Within LDA against the same mixture relaxed again, IrGa₃ intermetallic in P4₂/mnm, No. 136 (compare: mixture) is found to have an E(compound) − E(competing-phase mixture) in DFT-LDA of 39 meV per atom.
Within LDA against the same mixture relaxed again, X2-scandium oxyorthosilicate (compare: mixture) is found to have an E(compound) − E(competing-phase mixture) in DFT-LDA of 21 meV per atom.